DFT results

crystal & space group & system & method & remark & result \\
\hline
hexagonal close-packed Li & - & - & DFT-PBE & doubtful & density of states within about 0.2 eV of the Fermi level 0.483 states/eV per atom; mean Fermi velocity 7.645 10⁵ m/s \\
orthorhombic Ag$_3$Sn & - & +2.4% biaxial strain in the (010) plane & PW91 & - & density of states within about 0.2 eV of the Fermi level 0.289 states/eV per atom \\
HfTi3N4 & C2/m & - & DFT-PBEsol & - & density of states within about 0.2 eV of the Fermi level 0.416 states/eV per atom \\
TiBiFe2O6 & R3, no. 146 & -2.4% strain along [0001], no Poisson relaxation & DFT-PBEsol & - & density of states within about 0.2 eV of the Fermi level 0.759 states/eV per atom; largest spin moment on one atom 3.482 μB; energy relative to the unstrained cell 3.895 meV/atom; uniaxial stress, positive in tension -4.269 GPa \\
ordered W$_{0.5}$Mo$_{0.5}$S$_3$ & #99 & - & vdW-DF-cx & doubtful: it relaxed to a cell whose proportions differ from the given one's by over 8% & density of states within about 0.2 eV of the Fermi level 0.279 states/eV per atom \\
TiSbI & #156 & at 1 GPa & DFT (LDA) & - & density of states within about 0.2 eV of the Fermi level 0.675 states/eV per atom; mean Fermi velocity 2.817 10⁵ m/s \\
TiTaSiGe & Pmmm & - & DFT-PBEsol & - & density of states within about 0.2 eV of the Fermi level 0.480 states/eV per atom \\
TaWCo$_4$ & #216 & spins alternating (001) planes & DFT-PBE & doubtful & density of states within about 0.2 eV of the Fermi level 1.715 states/eV per atom; largest spin moment on one atom 0.001 μB; spin polarisation near the Fermi level -18.80 % \\
TaNbW$_2$Mo$_2$ & #38 & - & DFT-PBE & - & density of states within about 0.2 eV of the Fermi level 0.484 states/eV per atom \\
VInP2Cl2 & P-6m2, no. 187 & - & PBE+D3(BJ) & - & density of states within about 0.2 eV of the Fermi level 0.743 states/eV per atom \\
RuRh & #166 & -2.25% biaxial strain in the (11-20) plane & revTPSS & doubtful: the average over energy may be far from the value at the Fermi level itself, and can even change the other way & density of states within about 0.2 eV of the Fermi level 0.986 states/eV per atom \\
WS & #187 & on the lattice of NbS & DFT-PBEsol & - & density of states within about 0.2 eV of the Fermi level 0.848 states/eV per atom; mean Fermi velocity 5.540 10⁵ m/s \\